Calculated properties

With r²SCAN, we obtain for an O atom (bonded to 1 In and 2 Ga; 2.80 Å from the defect) at an O vacancy holding one H (charge +1; as H on metal; the missing O was bonded to 2 In and 1 Ga; nearest metals Ga at 1.8 Å, In at 2.3 Å, In at 2.7 Å, Zn at 3.2 Å and In at 3.5 Å) in amorphous InGaZnO4 with a low mass density of 4.75 g cm⁻³ (remark: not checked against measurements; a learned potential made the glass; without the cell's charged background, about 0.2 eV higher per unit of positive charge; with the core hole its sign may differ) an O 1s XPS binding energy shift (initial-state approximation) referenced to the mean of all O sites in the defect-free film of 0.29 eV and an initial-state O 1s core-level binding energy shift relative to the same atom in the defect-free structure of 0.14 eV.